When an N atom (in C9H17N2Zr; bonded to 2 C and Zr; one of 2 alike) of the adsorbed product of the step Si-H* + ZrCp(NMe2)3 → Si-Zr(C5H5)(NMe2)2* + HNMe2 on H-covered Si(100)-p(2×1) with all dimers doubly occupied (one H per dimer Si) (adsorption density 0.85 nm⁻²) is calculated with r2SCAN+rVV10 (remark: the product may have lower forms), the bond length N-C is 1.45 Å, the bond length N-Zr is 2.05 Å and the height above the adsorbate-free surface's top heavy atom is 3.4 Å.
We ran DFT (PBEsol) on random substitution of nickel by ruthenium in orthorhombic nickel monosilicide (NiSi) in Pnma (concentration 24% on the nickel sublattice, 12.0 per 100 sites overall) (remark: a cell changed shape, which a film might not allow) and found that its root-mean-square displacement of the atoms from their lattice sites is 0.11 Å and its largest principal strain against the perfect crystal at equal volume (in any cell, uncertain by up to 2 points) is 7.9 %.
When H3PO4-mediated Ge–O cleavage of Ge(OH)3-OSiH3 in water (cluster model for the oxide of SiGe) (microsolvated by 4 extra waters, 1 mol/L etchant, associative route) is calculated with LC-ωPBE-D3(BJ)/SMD//B3LYP-D4 (remark: this method missed its lab check), the Gibbs energy barrier at 25 °C (largest rise from the reactants or any minimum reached first) is 49.2 kJ/mol and the log10 of the Eyring rate per bond in s⁻¹ (25 °C, 1 mol/L of etchant) is 4.2.
When the gas-phase dissociative ionization e⁻ + WCl5(NMe3) → WCl4(NMe3)⁺ + Cl + 2 e⁻ is calculated with ωB97M-V//ωB97X-D3(BJ) (remark: not checked against measurements), the thermochemical threshold energy at 0 K is 9.94 eV.
We ran PBE0-D3(BJ)/SMD//B3LYP-D4 on aqueous-phase scission of the silicon–germanium bond in SiH2(GeH3)-GeH3 (a molecular model for SiGe) by HF (6 extra explicit H2O, [etchant] = 1 M, associative alternative to the lowest pathway found) (remark: this method missed its lab check; ωB97M-V's barriers for Ge and SiGe are far above those from measured etch rates) and found that its Gibbs energy barrier at 25 °C (largest rise from the reactants or any minimum reached first) is 100.9 kJ/mol.
When the reaction RhO* → Rh* + O* on Rh(100) is calculated with optB88-vdW//rev-vdW-DF2 (remark: the same calculation in rev-vdW-DF2 missed its lab check), the activation barrier from the adsorbed reactant is 0.24 eV.
We ran PBEsol on HSE06 geometries on the Cl_{O}–Al_{Zr} center in monoclinic zirconium dioxide in P21/c (charge -1, spin 1/2, on the O site with 3 Zr at a mean 2.09 Å, about C1 symmetry, nucleus: Zr with 7 O at 2.03 to 2.33 Å, 3.96 Å from the atom with the most spin) and found that its net spin on the atom (in its Voronoi cell) is 0.033 electrons.
We ran harmonic transition-state theory on optB88-vdW//rev-vdW-DF2 on the reaction Ru(CH2CHCH2)2(cod)* → Ru(cyclo[CCH2CH2CHCHCH2CH2CH])(CH2CHCH2)2* + H* on Ru(0001) precovered with 7.5 O per nm² (1.59 nm² cell, cod: 1,5-cyclooctadiene) (remark: the same calculation in rev-vdW-DF2 missed its lab check on clean surfaces' barriers; the barrier may be too high, as the path starts above the reactants' lowest state; any barrier to entering the layer is left out; may be too fast, as any rise to the separated fragments isn't counted) and found that its log10 of the reaction probability per collision from the gas (300 °C, if the layer doesn't block it) is -1.8.
When the reaction Ag* + Cl* + C2H6(g) → Ag(C2H5)* + HCl(g) at a top Ag atom (originally bonded to 4 Cl) on AgCl surface with (100) orientation (surface unit cell of 1.81 nm²) is calculated with HSE06-D3(BJ)//r2SCAN+rVV10 (remark: not checked against measurements; a state may be metastable; the whole slab distorted, so it may not be the real surface), the reaction energy of the ligand's uptake is 2.06 eV.
When a Zn atom (bonded to 4 O; 3.58 Å from the defect) at interstitial H (charge +1; as a hydroxyl; nearest metals Zn at 2.4 Å, Zn at 2.6 Å, Zn at 2.8 Å, Ga at 2.9 Å and In at 3.0 Å) in amorphous In-Ga-Zn oxide (In:Ga:Zn = 1:1:2) is calculated with r2SCAN meta-GGA (remark: such values missed their lab check; a learned potential made the glass; includes a lasting rearrangement of the glass), the quadrupole coupling C_Q of ⁶⁷Zn is 26.9 MHz and the field-gradient asymmetry η is 0.47.
We ran r2SCAN+rVV10 on the reaction O-Mn(EtCp)* + NH3 → O-Mn(NH2)* + EtCpH (co-reactant's ligand exchange; following O-H* + Mn(EtCp)2 → O-Mn(EtCp)* + EtCpH; the grafted Mn is bonded to one O and one OH of the surface) on alpha-cristobalite SiO2 (101) surface, single silanol coverage 4.9 /nm² (surface cell area 1.63 nm²) (remark: not checked against measurements; other bonds change too) and found that its reaction energy (from the separated reactants to the separated products) is -0.13 eV, its reaction energy (from the separated reactants to the adsorbed products, before desorption) is -1.07 eV and its desorption energy of the gaseous product is 0.95 eV.
When a bilayer of GaSe-type GaInSe2 (Se-Ga-In-Se from the bottom) on ZrSe2 in AbC AbbA stacking (sites lettered from the bottom, anions in capitals, strained to a common lattice) is calculated with DFT-LDA (remark: not checked against measurements), the calculated band gap is 0.42 eV.
We ran r2SCAN+rVV10 on the reaction Si-CH3 + H2S → Si-SH + CH4 of one molecule with one Si-CH3 bond in organosilica glass (SiCOH) with equimolar CH3 and Si (model composition Si22C22O33H66) (bond length 1.84 Å at one typical site, attacked Si: O 1.62, 1.63, 1.63 Å, C 1.84 Å, leaving C neighbours 3 H and 1 Si, angles with the bond 111°, 111°, 111°) (remark: this method missed its lab check on reaction energies; the glass is a bond-switching model) and found that its reaction energy (from the free gas and the empty glass, with the by-product removed to the gas, negative if favourable) is -0.66 eV.
When an O atom (bonded to 1 In and 2 Ga; 3.72 Å from the defect) at an O vacancy (charge +2; the missing O was bonded to 1 In and 2 Ga; nearest metals Ga at 2.2 Å, Ga at 2.3 Å, In at 2.5 Å, Ga at 2.8 Å and Ga at 3.6 Å) in amorphous ternary oxide containing indium and gallium in a mole ratio of 1 to 1 is calculated with LAK on r2SCAN geometries (remark: such values missed their lab check; a learned potential made the glass), the quadrupole coupling C_Q of ¹⁷O is 4.12 MHz.
We ran r2SCAN meta-GGA on an O atom (bonded to 2 In and 1 Ga; 2.62 Å from the defect) at interstitial H (charge -1; as a hydroxyl; nearest metals In at 2.5 Å, In at 2.5 Å, Zn at 2.5 Å, In at 2.8 Å and In at 3.0 Å) in amorphous In-Ga-Zn oxide (In:Ga:Zn = 4:1:1) (remark: such values missed their lab check; a learned potential made the glass; metals trap two of the electrons, and in HSE06 such forms are almost never as stable as charge +1; includes a lasting rearrangement of the glass) and found that its quadrupole coupling C_Q of ¹⁷O is 4.62 MHz and its field-gradient asymmetry η is 0.71.
We ran RPBE//r2SCAN+rVV10 on the reaction CCTBA → CO* + C11H10Co2O5* (dissociative adsorption) on bare Mo(110) (1.12 nm² cell) (remark: r2SCAN+rVV10 missed its lab check on barriers; a lower path may exist; the saddle may be that of another motion) and found that its activation barrier (from the adsorbed state) is 0.34 eV, its transition-state energy (relative to the separated reactants) is -1.77 eV and its reverse barrier is 0.13 eV.
When the Zr_{Hf}–C_{O} center in monoclinic hafnia (charge +1, spin 1/2, on the O site with 3 Hf at a mean 2.08 Å, about C1 symmetry, nucleus: O with 1 C at 1.45 Å, 2 Hf at 2.21 Å and 1 Zr at 2.22 Å, 1.45 Å from the atom with the most spin) is calculated with DD-PBE0 on HSE06 geometries, the isotropic ¹⁷O hyperfine coupling a is -10.7 MHz, the axial ¹⁷O hyperfine coupling b (A∥ = a + 2b) is -12.1 MHz, the quadrupole coupling eQVzz/h of ¹⁷O is -7.20 MHz and the net spin on the atom (in its Voronoi cell) is 0.074 electrons.
We ran r2SCAN meta-GGA on cleavage through a sheet of Se on Si sites in the (001) plane of MoSi2 in I4/mmm (C11b structure, 2.44 Se per nm² or 1 per 4 primitive cells of the plane, neutral cell, cut between atomic planes 1.33 Å apart, with Si outermost on both sides) (remark: not checked against measurements) and found that its change in the relaxed work of separation per Se atom (its segregation energy from the crystal to the new surface, negative if it embrittles) is -2.93 eV, its relative change in the relaxed work of separation (from the pure crystal's) is -23.2 % and its relaxed work of separation (both faces together) is 3.78 J/m².
When the gas-phase protolysis WHCp2Cl + HCl → WCp2Cl2 + H2 is calculated with PBE0-D3(BJ)//ωB97X-D3(BJ) (remark: the same calculation in ωB97M-V missed its lab check on transition metals' reaction enthalpies), the reaction enthalpy at 298 K is -38.2 kJ/mol.
We ran HSE06 hybrid DFT on a silicon vacancy close to the Si(001)/Si2N2O interface (2.3 Å from interface 1 into the Si, bonded to 4 Si atoms) (remark: one site in one model; a nearby site is lower; a lower state of another sort isn't counted; includes a wider rearrangement of the stack; not converged with the cell's size; this method missed its lab check) and found that its effective correlation energy U (charge +1) is 0.57 eV and its effective correlation energy U (charge -1) is -0.46 eV.
When a w-AlN(0001) parallel-plate capacitor (CoAl(110) plates, shorted, V = 0) (8 cation planes thick, CsCl-type CoAl strained to fit the film, abrupt single-domain model, polarized from bottom to top, with one N vacancy in the outermost layer at the bottom interface, one per 42 Å², neutral cell) is calculated with r2SCAN+rVV10 (remark: not checked against measurements), the distance from the emptied site to the nearest N (after relaxation) is 2.87 Å, the distance from the emptied site to the nearest Co (after relaxation) is 1.66 Å and the distance from the emptied site to the nearest Al (after relaxation) is 1.73 Å.
When a surface Al atom (bonded to 3 N, and to C of the adsorbate; 0.1 Å above the adsorbate-free surface's top heavy atom) beside the adsorbed product of the step ZnEt2 → ZnEt* + Et* on bare AlN(10-10) (coverage 1.08 per nm²) is calculated with HSE06 ΔSCF on r2SCAN+rVV10 geometries (remark: its lab check passed, but had no case like this; its calibration, in a metal, may not carry over; the product may have lower forms), the core-level Al 2p3/2 binding energy (from the vacuum level of the adsorbate-free surface, calibrated to one measured line) is 77.43 eV.
We ran B3LYP-D4/C-PCM on the first intermediate in the aqueous cleavage of the Si-O bond of Si(OH)3-OB(OH)3⁻ (a cluster model of borosilicate glass) by HF with H3PO4 (3 further explicit waters, etchant at 1 mol/L, its parts already together, associative path; at this point: adduct) and found that its Si-O distance (bond to the leaving group) is 1.722 Å, its Si-F distance (new bond) is 1.747 Å and its angle between the new bond and the bond to the leaving group is 177 degrees.
When the band of the rock of CH3 bonded to Si (the highest in wavenumber of 3 such; 3 modes per cell) at the reacting site after the step SiMe3(NMe2) → SiMe3* + NMe2* on pristine GaN(10-10) (1.0 nm² supercell) is calculated with DFT (PBEsol) (remark: the product may have lower forms), the harmonic wavenumber (intensity-weighted mean) is 808 cm-1.
We ran r2SCAN+rVV10 on antipolar orthorhombic (Pbca) Hf0.5Zr0.5O2 with Ti on 12.5% of the cation sites (clamped to the polar phase's (111) plane at -2% biaxial strain, in its own lowest orientation, one quasi-random Hf14Zr14Ti4O64 cell) and found that its effective coordination number of Ti is 6.4, its mean bond length of Ti is 2.027 Å, its effective coordination number of Hf is 6.8, its mean bond length of Hf is 2.118 Å, its effective coordination number of Zr is 6.8 and its mean bond length of Zr is 2.130 Å.
When Si on Ga's site next to Si on Ga's site in zinc-blende GaP in F-43m (charge +1, spin 1/2, about C2v symmetry, nucleus: P with 1 Si at 2.27 Å and 3 Ga at 2.37 to 2.39 Å, 2.27 Å from the atom with the most spin, mean of 2 alike) is calculated with r2SCAN on HSE06 geometries, the net spin on the atom (in its Voronoi cell) is 0.071 electrons.
When a Li_{Y} center in YAG (yttrium aluminum garnet) is calculated with HSE06 hybrid DFT, the highest stable charge is 4 e and the lowest stable charge is -2 e.
We ran r2SCAN meta-GGA on an unsupported Ø 1.94 nm nanowire with [110] axial orientation, made of cubic nickel monoaluminide (NiAl) in Pm-3m (Al51Ni51 per period, 102 atoms in total) and found that its share of the bulk's bonds lost in the ideal cut (bonds of up to 2.97 Å) is 13 % and its share of undercoordinated atoms in the ideal cut is 43 %.
We ran r2SCAN meta-GGA on Au diffusing by the vacancy mechanism in hexagonal vanadium mononitride (VN) in P-6m2 (V-site substitutional–vacancy pair, vacancy also on the V site) (remark: a structure wasn't relaxed in its final electronic state) and found that its Bader charge of Au (in the lowest state) is 0.37 e, its magnetic moment of Au (in the lowest state) is 0.02 μB, its relaxation volume (in the lowest state) is 6.2 Å³ and its shortest Au-N distance (in the lowest state) is 2.05 Å.
We ran ωB97M-V//r2SCAN+rVV10 with a CCSD(T) cluster correction on the etch step (*Ge)3GeBr + H2O(g) → (*Ge)3Ge(OH) + HBr(g) (H2O replacing Br) on Ge(111) covered by 1 ML Br (one per top Ge atom) (surface unit cell of 1.25 nm²) (remark: not checked against measurements) and found that its adsorption energy before reaction (negative if bound) is -0.13 eV, its reaction energy (from the separated reactants to the separated products) is 0.73 eV, its reaction energy (from the separated reactants to the adsorbed products, before desorption) is 0.43 eV and its desorption energy of the gaseous product is 0.30 eV.
We ran r2SCAN meta-GGA on Hf on Al's site next to Hf on Al's site in α-Al2O3 in R-3c (charge -2) and found that its Bader charge of O (one atom 5.1 Å from the defect's centre) is -1.65 e and its Bader charge of Al (one atom 5.6 Å from the defect's centre) is 2.51 e.
When adsorbed HCN → adsorbed CH + adsorbed N on θ-CuAl2(101) with Al/Cu termination is calculated with harmonic transition-state theory on RPBE//rev-vdW-DF2 (remark: the surface itself rearranges), the log10 of the forward rate constant in s⁻¹ (200 °C) is 3.0, the log10 of the forward rate constant in s⁻¹ (300 °C) is 4.8, the log10 of the forward rate constant in s⁻¹ (400 °C) is 6.0, the log10 of the backward rate constant in s⁻¹ (300 °C, per site at unit coverages) is 1.2 and the log10 of the reaction probability per collision from the gas (300 °C) is -7.1.